r2SCAN+rVV10 gives a P63/mmc Os(0001)/Pbcn W2C(010) stack a work of separation of 5.72 J/m², a shortest distance across of 2.11 Å and a contact potential of 0.80 eV.
r2SCAN+rVV10 with HSE06 band edges gives Cmc21 Ag5SbS4(010)/Fm-3m PbSe(111) a valence offset (film less substrate) of -1.57 eV.
DFT-r2SCAN predicts that an YGa6/InAlAs2(001) Schottky junction has an interface energy of 0.08 J/m².
r2SCAN+rVV10 predicts that an I4/mmm In(001)/Fm-3m HgPo(100) stack has a work of separation of 0.89 J/m², a shortest distance across of 3.05 Å and a contact potential of -0.78 eV.